Crystal  System  Theory  Remark  Result
the reaction cyclo[CH2CH2CH2CH2CH2CH]* → cyclo[CH2CH2CH2CH2CHCH]* + H* on Ni(111)  -  harmonic transition-state theory on rev-vdW-DF2  this method missed its lab check on barriers  log10(kf/s⁻¹) at 200 °C 10.2; log10(kf/s⁻¹) at 300 °C 10.7; log10(kf/s⁻¹) at 400 °C 11.0; log10 of the site-normalized backward rate constant in s⁻¹ at unit coverages, 300 °C 6.6
loss of one H atom from adsorbed CH₃OH to the surface, forming CH₂OH* and H*, on Si-terminated Mo₅Si₃(110)  -  harmonic transition-state theory on rev-vdW-DF2  this method missed its lab check on barriers  log10(kf/s⁻¹) at 200 °C 3.7; log10(kf/s⁻¹) at 300 °C 5.2; log10(kf/s⁻¹) at 400 °C 6.3; log10 of the site-normalized backward rate constant in s⁻¹ at unit coverages, 300 °C 3.1; log10 of the probability of reaction per surface impingement from the gas at 300 °C -6.4
the reaction CCCCC* → CCC* + C2* on Al/Ni-terminated NiAl(110)  -  harmonic transition-state theory on optB88-vdW//rev-vdW-DF2  the same calculation in rev-vdW-DF2 missed its lab check on barriers  log10(kf/s⁻¹) at 200 °C -0.2; log10(kf/s⁻¹) at 300 °C 2.0; log10(kf/s⁻¹) at 400 °C 3.5; log10 of the site-normalized backward rate constant in s⁻¹ at unit coverages, 300 °C 3.2
loss of one F atom from adsorbed TaF₂ to the surface, forming TaF* and F*, on Si-terminated TaSi₂(101̄2)  -  harmonic transition-state theory on optB88-vdW//rev-vdW-DF2  the same calculation in rev-vdW-DF2 missed its lab check on barriers  log10(kf/s⁻¹) at 200 °C 10.4; log10(kf/s⁻¹) at 300 °C 10.7; log10(kf/s⁻¹) at 400 °C 10.9; log10 of the site-normalized backward rate constant in s⁻¹ at unit coverages, 300 °C 9.9
Nb(cyclo[CCHCHCHCH])* dissociation on Si-terminated NbSi₂(101̄2) (forming Nb* + cyclo[CCHCHCHCH]*)  -  harmonic transition-state theory on rev-vdW-DF2  this method missed its lab check on barriers; the surface itself rearranges; a much lower path may exist; DFT didn't follow the whole path; the saddle is mainly another motion than the bond's breaking  log10(kf/s⁻¹) at 200 °C -15.9; log10(kf/s⁻¹) at 300 °C -10.8; log10(kf/s⁻¹) at 400 °C -7.2; log10 of the site-normalized backward rate constant in s⁻¹ at unit coverages, 300 °C 2.4
surface dissociation step O₂(ad) → 2 O(ad) on ruthenium(0001) with a pre-existing oxygen coverage of 11.8 atoms per nm²  1.02 nm² cell  harmonic transition-state theory on optB88-vdW//rev-vdW-DF2  the same calculation in rev-vdW-DF2 missed its lab check on clean surfaces' barriers  log10(kf/s⁻¹) at 200 °C 11.7; log10(kf/s⁻¹) at 300 °C 11.9; log10(kf/s⁻¹) at 400 °C 12.1; log10 of the site-normalized backward rate constant in s⁻¹ at unit coverages, 300 °C -10.7
surface reaction CH₃C(O)CHO_ads → CH₃C(O)CO_ads + H_ads on single-crystal Cu(111)  -  harmonic transition-state theory on RPBE//rev-vdW-DF2  the reactant is unbound in this method, so this means little  log10(kf/s⁻¹) at 200 °C 5.6; log10(kf/s⁻¹) at 300 °C 7.1; log10(kf/s⁻¹) at 400 °C 8.1
the reaction Ir(CH2CHCH2)2(CH2CHCH)* → Ir(CH2CHCH2)2* + CH2CHCH* on Ir(111)  -  harmonic transition-state theory on optB88-vdW//rev-vdW-DF2  the same calculation in rev-vdW-DF2 missed its lab check on barriers  log10(kf/s⁻¹) at 200 °C 10.6; log10(kf/s⁻¹) at 300 °C 11.2; log10(kf/s⁻¹) at 400 °C 11.7; log10 of the site-normalized backward rate constant in s⁻¹ at unit coverages, 300 °C 5.9
loss of one F atom from adsorbed Al(CH₃)₂F to the surface, forming Al(CH₃)₂* and F*, on Al-terminated RuAl(100)  -  harmonic transition-state theory on optB88-vdW//rev-vdW-DF2  the same calculation in rev-vdW-DF2 missed its lab check on barriers  log10(kf/s⁻¹) at 200 °C 3.1; log10(kf/s⁻¹) at 300 °C 4.9; log10(kf/s⁻¹) at 400 °C 6.2; log10 of the site-normalized backward rate constant in s⁻¹ at unit coverages, 300 °C 10.6; log10 of the probability of reaction per surface impingement from the gas at 300 °C 0.0
fluorine loss from adsorbed SiH₂F (SiH₂F* → SiH₂* + F*) on the Mo/Si-terminated (110) slab of tetragonal MoSi₂  -  harmonic transition-state theory on rev-vdW-DF2  this method missed its lab check on barriers  log10(kf/s⁻¹) at 200 °C 4.0; log10(kf/s⁻¹) at 300 °C 5.7; log10(kf/s⁻¹) at 400 °C 6.8; log10 of the site-normalized backward rate constant in s⁻¹ at unit coverages, 300 °C 6.5
reaction Rh(acac)(cod)* → Rh(cyclo[CH2CH2CHCHCH2CHCHCH])(acac)* + H* on Rh(111)  acac: acetylacetonate, cod: 1,5-cyclooctadiene  harmonic transition-state theory on RPBE//rev-vdW-DF2  the reactant is unbound in this method, so this means little  log10(kf/s⁻¹) at 200 °C 3.1; log10(kf/s⁻¹) at 300 °C 4.8; log10(kf/s⁻¹) at 400 °C 6.0
the reaction TiCpCl2* + AlH(CH3)2Cl* → Ti(CH3)CpCl2* + AlH(CH3)Cl* on Al-terminated Al3Ti(110)  -  harmonic transition-state theory on r2SCAN+rVV10//rev-vdW-DF2  the same calculation in rev-vdW-DF2 missed its lab check on barriers; may include the slab's own magnetism; a much lower path may exist  200 °C forward rate constant per site at unit coverages, log10(k/s⁻¹) -11.0; 300 °C forward rate constant per site at unit coverages, log10(k/s⁻¹) -6.8; 400 °C forward rate constant per site at unit coverages, log10(k/s⁻¹) -3.9; log10 of the site-normalized backward rate constant in s⁻¹ at unit coverages, 300 °C 0.3
reaction of adsorbed SiF with adsorbed H to give adsorbed HF and adsorbed Si on the (111) surface of NiSi terminated by both Ni and Si  -  harmonic transition-state theory on optB88-vdW//rev-vdW-DF2  the same calculation in rev-vdW-DF2 missed its lab check on barriers  200 °C forward rate constant per site at unit coverages, log10(k/s⁻¹) -10.4; 300 °C forward rate constant per site at unit coverages, log10(k/s⁻¹) -6.3; 400 °C forward rate constant per site at unit coverages, log10(k/s⁻¹) -3.5; log10 of the site-normalized backward rate constant in s⁻¹ at unit coverages, 300 °C 8.2
reaction CoCp2* → Co(Cp)* + (Cp)* on Al/Co-terminated CoAl(110)  -  harmonic transition-state theory on optB88-vdW//rev-vdW-DF2  the same calculation in rev-vdW-DF2 missed its lab check on barriers; the program warned about an electronic state; the saddle has no imaginary mode on a rigid slab; DFT didn't follow the whole path  log10(kf/s⁻¹) at 200 °C 2.8; log10(kf/s⁻¹) at 300 °C 4.5; log10(kf/s⁻¹) at 400 °C 5.7
dissociation of adsorbed SiH₃F into adsorbed SiH₂F and H on Si/Ti-terminated C54 TiSi₂(131) (a < b < c setting)  -  harmonic transition-state theory on optB88-vdW//rev-vdW-DF2  the same calculation in rev-vdW-DF2 missed its lab check on barriers  log10(kf/s⁻¹) at 200 °C 12.5; log10(kf/s⁻¹) at 300 °C 12.6; log10(kf/s⁻¹) at 400 °C 12.7; log10 of the site-normalized backward rate constant in s⁻¹ at unit coverages, 300 °C 8.4; log10 of the probability of reaction per surface impingement from the gas at 300 °C 0.0
CH₂C(CH)NC(CH₃)NC(CH₂)CH₂* → CH₂C(CH₂)NC(CH₃)NCCH₂* + CH* over Ni-terminated δ-Ni₂Si (100) (b < a < c)  -  harmonic transition-state theory on RPBE//rev-vdW-DF2  -  log10(kf/s⁻¹) at 200 °C -0.1; log10(kf/s⁻¹) at 300 °C 2.3; log10(kf/s⁻¹) at 400 °C 4.0; log10 of the site-normalized backward rate constant in s⁻¹ at unit coverages, 300 °C 9.2